Simulation summary

## rutile TiO2, (100) film at 0% biaxial strain, space group P42/mnm, the ideal rutile cell's axes, single domain at 0 K and fixed strain
r2SCAN+rVV10 with PBEsol's Born charges and ε∞ results
remark: this method missed its lab check; undoped rutile TiO2 comes out much too soft
large-signal εr (E ⊥ film plane, ±1 MV/cm): 211
P(1 MV/cm) − P(0) along the film normal: 18.62 μC/cm²
dielectric energy storage density under a field of 1 MV/cm perpendicular to the film: 8.18 J/cm³

## oxygen-deficient Al-doped rutile TiO2 (2 Ti-site Al and 1 O vacancy in 16 f.u.), (001)-oriented film constrained to the RuO2 lattice, most stable arrangement tested, Cm phase, ideal rutile frame with a ≤ b, single-domain state at fixed strain and 0 K
PBEsol results
remark: the same calculation in r2SCAN+rVV10 missed its lab check; the rutile cell can't hold a distortion that may lower it; functionals disagree on whether it's polar; the cell is polar, so this may be a frozen ferroelectric's response; undoped rutile TiO2 comes out much too soft
large-signal εr (E ⊥ film plane, ±1 MV/cm): 246
induced OOP polarization at 1 MV/cm (dielectrically stiffer sense): 20.09 μC/cm²
energy density ∫E dP on charging to 1 MV/cm in the stiffer of the two out-of-plane directions: 6.45 J/cm³

## perovskite phase of CaZrO3, (001) film, -2% epitaxial strain, P21/m phase, pseudocubic a ≤ b, monodomain, at constant strain and T = 0 K
PBEsol results
remark: not checked against measurements
large-signal εr (E ⊥ film plane, ±1 MV/cm): 38.6
P(1 MV/cm) − P(0) along the film normal: 3.33 μC/cm²
dielectric energy storage density under a field of 1 MV/cm perpendicular to the film: 1.65 J/cm³

## Ruddlesden-Popper Sr2TiO4 with 2 Pb for Sr in 4 formula units, lowest arrangement found, stress-free, space group P-1, the ideal Ruddlesden-Popper cell's axes a ≤ b, single domain at 0 K and fixed strain
PBEsol results
remark: the same calculation in r2SCAN+rVV10 missed its lab check
dielectric constant along a between fields of ±1 MV/cm: 89.6
change in a-axis polarization from 0 to 1 MV/cm: 7.85 μC/cm²
stored energy density ∫E dP from 0 to 1 MV/cm along a: 3.76 J/cm³

## (K, Ta) co-doped Ruddlesden-Popper Sr3Ti2O7 (1 K on Sr sites and 1 Ta on Ti sites per 2 formula units), lowest arrangement found, stress-free, space group C2, the ideal Ruddlesden-Popper cell's axes a ≤ b, single domain at 0 K and fixed strain
LDA results
remark: the same calculation in r2SCAN+rVV10 missed its lab check; the cell is polar, so this may be a frozen ferroelectric's response; its symmetry isn't settled
effective dielectric constant along the b axis over a ±1 MV/cm field range: 104
P(1 MV/cm) − P(0) along b: 9.11 μC/cm²
ESD at 1 MV/cm along b: 4.18 J/cm³

## anatase cell of 8 TiO2 units with 1 Y and 1 Sb occupying Ti positions, lowest-energy config. found, zero-stress cell, s.g. Cm, ideal-anatase axes a ≤ b, monodomain, const. strain, 0 K
LDA results
remark: the same calculation in r2SCAN+rVV10 missed its lab check; functionals disagree on whether it's polar; the cell is polar, so this may be a frozen ferroelectric's response
effective dielectric constant along the b axis over a ±1 MV/cm field range: 65.2
P(1 MV/cm) − P(0) along b: 5.69 μC/cm²
ESD at 1 MV/cm along b: 2.47 J/cm³

## oxygen-deficient Al-doped rutile TiO2 (2 Ti-site Al and 1 O vacancy in 8 f.u.), epitaxial (101) film at -2% biaxial strain, lowest in energy of the configurations tested, P1, referred to ideal rutile axes, mechanically clamped monodomain at 0 K
LDA results
remark: the same calculation in r2SCAN+rVV10 missed its lab check; undoped rutile TiO2 comes out much too soft
large-signal εr (E ⊥ film plane, ±1 MV/cm): 56.7
induced OOP polarization at 1 MV/cm (dielectrically stiffer sense): 4.84 μC/cm²
energy density ∫E dP on charging to 1 MV/cm in the stiffer of the two out-of-plane directions: 2.38 J/cm³

## perovskite-type SrTiO3/SrSnO3 superlattice with (001) interfaces, 1 and 1 cation planes in turn, stress-free, space group P1, pseudocubic axes a ≤ b, single domain at 0 K and fixed strain
LDA results
remark: the same calculation in r2SCAN+rVV10 missed its lab check; functionals disagree on how polar it is; the cell is polar, so this may be a frozen ferroelectric's response; its symmetry isn't settled; omits the quantum motion that keeps real SrTiO3 non-polar
dielectric constant perpendicular to the layers from a finite difference between ±1 MV/cm: 31.2
polarization induced by 1 MV/cm (normal to the layers, in the stiffer sense): 2.60 μC/cm²
energy density stored at 1 MV/cm (normal to the layers, in the stiffer sense): 1.29 J/cm³
polarization induced by 1 MV/cm (normal to the layers, in the softer sense): 2.75 μC/cm²
energy density stored at 1 MV/cm (normal to the layers, in the softer sense): 1.32 J/cm³

## Ruddlesden-Popper Sr4Ti3O10 in which La occupies 2 of the Sr sites and Al occupies 2 of the Ti sites in each 2-formula-unit cell, lowest arrangement found, stress-free, space group P1, the ideal Ruddlesden-Popper cell's axes a ≤ b, single domain at 0 K and fixed strain
LDA results
remark: the same calculation in r2SCAN+rVV10 missed its lab check; functionals disagree on whether it's polar; the cell is polar, so this may be a frozen ferroelectric's response; its symmetry isn't settled
effective dielectric constant along the b axis over a ±1 MV/cm field range: 47.9
polarization change ΔP along b under a field of 1 MV/cm applied in the stiffer sense: 4.15 μC/cm²
stored energy density at 1 MV/cm along the b axis for the stiffer field polarity: 2.05 J/cm³
b-axis polarization induced by a 1 MV/cm field of the softer polarity: 4.16 μC/cm²
energy storage density at 1 MV/cm along b, in the softer direction: 2.06 J/cm³

## perovskite phase of SrSnO3, (001) film, -2% epitaxial strain, P21/m phase, pseudocubic a ≤ b, monodomain, at constant strain and T = 0 K
LDA results
remark: not checked against measurements
large-signal εr (E ⊥ film plane, ±1 MV/cm): 17.0
P(1 MV/cm) − P(0) along the film normal: 1.41 μC/cm²
dielectric energy storage density under a field of 1 MV/cm perpendicular to the film: 0.70 J/cm³

## a (100) superlattice of anatase TiO2 and HfO2, 1 and 1 cation planes in turn, stress-free, space group P21/m, the ideal anatase cell's axes, single domain at 0 K and fixed strain
r2SCAN+rVV10 with PBEsol's Born charges and ε∞ results
remark: this method missed its lab check
dielectric constant perpendicular to the layers from a finite difference between ±1 MV/cm: 22.6
P(1 MV/cm) − P(0) normal to the layers: 1.91 μC/cm²
energy storage density at 1 MV/cm perpendicular to the layers: 0.96 J/cm³

## rutile (100) TiO2/ZrO2 SL, 3 and 1 cation planes in turn, stress-free, space group P2, the ideal rutile cell's axes, single domain at 0 K and fixed strain
PBEsol results
remark: the same calculation in r2SCAN+rVV10 missed its lab check; the cell is polar, so this may be a frozen ferroelectric's response; undoped rutile TiO2 comes out much too soft
dielectric constant perpendicular to the layers from a finite difference between ±1 MV/cm: 71.3
P(1 MV/cm) − P(0) normal to the layers: 6.22 μC/cm²
energy storage density at 1 MV/cm perpendicular to the layers: 3.10 J/cm³

## Sr3Ti2O7:Zr (Ruddlesden-Popper structure, 1 Zr in place of Ti per 2 f.u.), stress-free, space group C2, the ideal Ruddlesden-Popper cell's axes a ≤ b, single domain at 0 K and fixed strain
LDA results
remark: the same calculation in r2SCAN+rVV10 missed its lab check; the cell is polar, so this may be a frozen ferroelectric's response; its symmetry isn't settled
effective dielectric constant along the b axis over a ±1 MV/cm field range: 99.8
P(1 MV/cm) − P(0) along b: 8.75 μC/cm²
ESD at 1 MV/cm along b: 3.86 J/cm³

## rutile-type TiO2 with 4 Hf substituted for Ti per 8 formula units, single quasi-random configuration, monoclinic Cm, ideal rutile axes a ≤ b, monodomain at 0 K, cell clamped at its zero-stress dimensions
PBEsol results
remark: the same calculation in r2SCAN+rVV10 missed its lab check; the cell is polar, so this may be a frozen ferroelectric's response; undoped rutile TiO2 comes out much too soft
εr along c between E = −1 and +1 MV/cm: 117
dielectric polarization induced by a c-axis bias of 1 MV/cm of the stiffer polarity: 9.23 μC/cm²
electrostatic energy density stored under a c-axis field of 1 MV/cm in the stiffer sense: 4.37 J/cm³
ΔPc at 1 MV/cm (E ∥ c, softer sense): 11.33 μC/cm²
capacitive energy density at a c-axis field of 1 MV/cm (dielectrically softer polarity): 5.67 J/cm³

## RP Ba2TiO4, (001) film at +2% biaxial strain, space group Cmcm, the ideal Ruddlesden-Popper cell's axes a ≤ b, single domain at 0 K and fixed strain
PBEsol results
remark: the same calculation in r2SCAN+rVV10 missed its lab check
large-signal εr (E ⊥ film plane, ±1 MV/cm): 19.3
P(1 MV/cm) − P(0) along the film normal: 1.62 μC/cm²
dielectric energy storage density under a field of 1 MV/cm perpendicular to the film: 0.81 J/cm³

## Ba-substituted perovskite SrTiO3 (3 Ba on Sr sites per 4 formula units), lowest arrangement found, (001) film at +1% biaxial strain, space group Pmm2, pseudocubic axes a ≤ b, single domain at 0 K and fixed strain
PBEsol results
remark: the same calculation in r2SCAN+rVV10 missed its lab check; for one orientation of the dopants; the cell is polar, so this may be a frozen ferroelectric's response; omits the quantum motion that keeps real SrTiO3 non-polar
large-signal εr (E ⊥ film plane, ±1 MV/cm): 172
P(1 MV/cm) − P(0) along the film normal: 15.13 μC/cm²
dielectric energy storage density under a field of 1 MV/cm perpendicular to the film: 5.47 J/cm³

## anatase cell of 8 TiO2 units with 1 Zn and 2 Ta occupying Ti positions, lowest-energy config. found, zero-stress cell, s.g. Cm, ideal-anatase axes a ≤ b, monodomain, const. strain, 0 K
LDA results
remark: the same calculation in r2SCAN+rVV10 missed its lab check
dielectric constant along a between fields of ±1 MV/cm: 54.9
change in a-axis polarization from 0 to 1 MV/cm: 4.77 μC/cm²
stored energy density ∫E dP from 0 to 1 MV/cm along a: 2.32 J/cm³

## titanium-deficient F-doped rutile TiO2 (4 O-site F and 1 Ti vacancy in 16 f.u.), most stable of the configurations considered, sp. gr. P1, a ≤ b (ideal rutile axes), single domain at 0 K, cell fixed at its stress-free shape and volume
r2SCAN+rVV10 with PBEsol's Born charges and ε∞ results
remark: this method missed its lab check; the cell is polar, so this may be a frozen ferroelectric's response; undoped rutile TiO2 comes out much too soft
εr along c between E = −1 and +1 MV/cm: 173
dielectric polarization induced by a c-axis bias of 1 MV/cm of the stiffer polarity: 14.66 μC/cm²
electrostatic energy density stored under a c-axis field of 1 MV/cm in the stiffer sense: 6.51 J/cm³
ΔPc at 1 MV/cm (E ∥ c, softer sense): 15.79 μC/cm²
capacitive energy density at a c-axis field of 1 MV/cm (dielectrically softer polarity): 6.92 J/cm³

## rutile-type TiO2 with 1 substitutional Al on the Ti sublattice and 1 interstitial H per 16-formula-unit cell, most stable of the configurations considered, sp. gr. P1, a ≤ b (ideal rutile axes), single domain at 0 K, cell fixed at its stress-free shape and volume
PBEsol results
remark: the same calculation in r2SCAN+rVV10 missed its lab check; the rutile cell can't hold a distortion that may lower it; the cell is polar, so this may be a frozen ferroelectric's response; undoped rutile TiO2 comes out much too soft
εr along c between E = −1 and +1 MV/cm: 252
dielectric polarization induced by a c-axis bias of 1 MV/cm of the stiffer polarity: 20.79 μC/cm²
electrostatic energy density stored under a c-axis field of 1 MV/cm in the stiffer sense: 8.37 J/cm³
ΔPc at 1 MV/cm (E ∥ c, softer sense): 23.62 μC/cm²
capacitive energy density at a c-axis field of 1 MV/cm (dielectrically softer polarity): 9.61 J/cm³

## TiO2 (structure type: anatase), (001) film clamped to the lattice of SrRuO3, space group P41212, the ideal anatase cell's axes a ≤ b, single domain at 0 K and fixed strain
LDA results
remark: the same calculation in r2SCAN+rVV10 missed its lab check
large-signal εr (E ⊥ film plane, ±1 MV/cm): 33.5
P(1 MV/cm) − P(0) along the film normal: 2.87 μC/cm²
dielectric energy storage density under a field of 1 MV/cm perpendicular to the film: 1.44 J/cm³

## rutile-type TiO2 with 1 substitutional Er on the Ti sublattice and 1 interstitial H per 8-formula-unit cell, most stable of the configurations considered, sp. gr. P1, a ≤ b (ideal rutile axes), single domain at 0 K, cell fixed at its stress-free shape and volume
LDA results
remark: the same calculation in r2SCAN+rVV10 missed its lab check; undoped rutile TiO2 comes out much too soft
εr along c between E = −1 and +1 MV/cm: 77.7
dielectric polarization induced by a c-axis bias of 1 MV/cm of the stiffer polarity: 6.69 μC/cm²
electrostatic energy density stored under a c-axis field of 1 MV/cm in the stiffer sense: 3.31 J/cm³
ΔPc at 1 MV/cm (E ∥ c, softer sense): 6.90 μC/cm²
capacitive energy density at a c-axis field of 1 MV/cm (dielectrically softer polarity): 3.45 J/cm³

## Zn/F co-substituted rutile TiO2 (1 Ti-site Zn and 2 O-site F per 8 f.u.), lowest arrangement found, stress-free, space group C2/m, the ideal rutile cell's axes a ≤ b, single domain at 0 K and fixed strain
LDA results
remark: the same calculation in r2SCAN+rVV10 missed its lab check; undoped rutile TiO2 comes out much too soft
effective dielectric constant along the b axis over a ±1 MV/cm field range: 82.3
P(1 MV/cm) − P(0) along b: 7.20 μC/cm²
ESD at 1 MV/cm along b: 3.48 J/cm³

## rutile (110) TiO2/ZrO2 SL, 1 and 3 cation planes in turn, stress-free, space group Pm, the ideal rutile cell's axes a ≤ b, single domain at 0 K and fixed strain
r2SCAN+rVV10 with PBEsol's Born charges and ε∞ results
remark: this method missed its lab check; the cell is polar, so this may be a frozen ferroelectric's response; undoped rutile TiO2 comes out much too soft
dielectric constant perpendicular to the layers from a finite difference between ±1 MV/cm: 39.0
P(1 MV/cm) − P(0) normal to the layers: 3.37 μC/cm²
energy storage density at 1 MV/cm perpendicular to the layers: 1.67 J/cm³

## perovskite CaTiO3:La,Ga (4 La_Ca + 4 Ga_Ti per 8 f.u.), single-domain crystal at 0 K modeled by one zero-stress SQS, strain held fixed, space group P1, pseudocubic lattice constants a ≤ b ≤ c
LDA results
remark: the same calculation in r2SCAN+rVV10 missed its lab check; the perovskite cell's tilts and polarity may come from its cation order; r2SCAN+rVV10 overestimates undoped CaTiO3's permittivity
effective dielectric constant along the b axis over a ±1 MV/cm field range: 58.8
polarization change ΔP along b under a field of 1 MV/cm applied in the stiffer sense: 4.96 μC/cm²
stored energy density at 1 MV/cm along the b axis for the stiffer field polarity: 2.33 J/cm³
b-axis polarization induced by a 1 MV/cm field of the softer polarity: 5.28 μC/cm²
energy storage density at 1 MV/cm along b, in the softer direction: 2.52 J/cm³

## perovskite SrTiO3 with 2 Nd for Sr and 1 Sr vacancy in 4 formula units, lowest arrangement found, stress-free, space group Cm, pseudocubic axes a ≤ b ≤ c, single domain at 0 K and fixed strain
LDA results
remark: the same calculation in r2SCAN+rVV10 missed its lab check; the cell is polar, so this may be a frozen ferroelectric's response; omits the quantum motion that keeps real SrTiO3 non-polar
dielectric constant along a between fields of ±1 MV/cm: 130
change in a-axis polarization from 0 to 1 MV/cm: 11.40 μC/cm²
stored energy density ∫E dP from 0 to 1 MV/cm along a: 5.20 J/cm³

## defective SrHfO3 in the perovskite structure with 1 O vacancy and 2 Hf-site Y per 8 f.u., most favorable arrangement found, cell and ions relaxed, space group Pm, pseudo-cubic axes with a ≤ b ≤ c, monodomain fixed-strain response at 0 K
LDA results
remark: not checked against measurements
dielectric constant along a between fields of ±1 MV/cm: 33.4
change in a-axis polarization from 0 to 1 MV/cm: 2.87 μC/cm²
stored energy density ∫E dP from 0 to 1 MV/cm along a: 1.44 J/cm³

## oxygen-deficient Mg-doped rutile TiO2 (1 Ti-site Mg and 1 O vacancy in 8 f.u.), (101) film with in-plane lattice fixed to RuO2, most favorable arrangement found, P1 symmetry, in the ideal rutile frame, one domain, fixed-cell response at 0 K
r2SCAN+rVV10 with PBEsol's Born charges and ε∞ results
remark: this method missed its lab check; for one orientation of the dopants; undoped rutile TiO2 comes out much too soft
large-signal εr (E ⊥ film plane, ±1 MV/cm): 76.2
induced OOP polarization at 1 MV/cm (dielectrically stiffer sense): 6.62 μC/cm²
energy density ∫E dP on charging to 1 MV/cm in the stiffer of the two out-of-plane directions: 3.27 J/cm³

## Sr2TiO4:Ca (Ruddlesden-Popper structure, 2 Ca in place of Sr per 4 f.u.), lowest arrangement found, stress-free, space group Cmm2, the ideal Ruddlesden-Popper cell's axes a ≤ b, single domain at 0 K and fixed strain
LDA results
remark: the same calculation in r2SCAN+rVV10 missed its lab check; its symmetry isn't settled
effective dielectric constant along the b axis over a ±1 MV/cm field range: 71.5
P(1 MV/cm) − P(0) along b: 6.24 μC/cm²
ESD at 1 MV/cm along b: 2.93 J/cm³

## perovskite SrTiO3 with 1 Ba for Sr in 4 formula units, (001) film at -2% biaxial strain, space group Cmm2, pseudocubic axes a ≤ b, single domain at 0 K and fixed strain
LDA results
remark: the same calculation in r2SCAN+rVV10 missed its lab check; for one orientation of the dopants; the cell is polar, so this may be a frozen ferroelectric's response; omits the quantum motion that keeps real SrTiO3 non-polar
large-signal εr (E ⊥ film plane, ±1 MV/cm): 63.9
induced OOP polarization at 1 MV/cm (dielectrically stiffer sense): 4.70 μC/cm²
energy density ∫E dP on charging to 1 MV/cm in the stiffer of the two out-of-plane directions: 2.29 J/cm³

## anatase-phase TiO2 with 2 La substituted for Ti and 2 Li inserted interstitially in a cell of 8 formula units, most stable ordering identified (P-1), optimized at zero stress, undistorted anatase axes labeled so that a ≤ b, single-domain state at 0 K and fixed strain
LDA results
remark: the same calculation in r2SCAN+rVV10 missed its lab check; the anatase cell is partly reconstructed
dielectric constant along a between fields of ±1 MV/cm: 53.2
change in a-axis polarization from 0 to 1 MV/cm: 4.62 μC/cm²
stored energy density ∫E dP from 0 to 1 MV/cm along a: 2.31 J/cm³

## perovskite-type SrTiO3/BaZrO3 superlattice with (110) interfaces, 1 and 1 cation planes in turn, stress-free, space group Fmm2, pseudocubic axes a ≤ b, single domain at 0 K and fixed strain
LDA results
remark: the same calculation in r2SCAN+rVV10 missed its lab check; the cell is polar, so this may be a frozen ferroelectric's response; omits the quantum motion that keeps real SrTiO3 non-polar
dielectric constant perpendicular to the layers from a finite difference between ±1 MV/cm: 55.2
P(1 MV/cm) − P(0) normal to the layers: 4.80 μC/cm²
energy storage density at 1 MV/cm perpendicular to the layers: 2.39 J/cm³

## oxygen-deficient Ga-doped rutile TiO2 (2 Ti-site Ga and 1 O vacancy in 8 f.u.), most stable structure found, P1 symmetry, monodomain (110) film epitaxially constrained to IrO2, axes referred to ideal rutile with a ≤ b, evaluated at fixed strain and 0 K
r2SCAN+rVV10 with PBEsol's Born charges and ε∞ results
remark: this method missed its lab check; for one orientation of the dopants; the cell is polar, so this may be a frozen ferroelectric's response; undoped rutile TiO2 comes out much too soft
large-signal εr (E ⊥ film plane, ±1 MV/cm): 84.5
induced OOP polarization at 1 MV/cm (dielectrically stiffer sense): 6.06 μC/cm²
energy density ∫E dP on charging to 1 MV/cm in the stiffer of the two out-of-plane directions: 2.93 J/cm³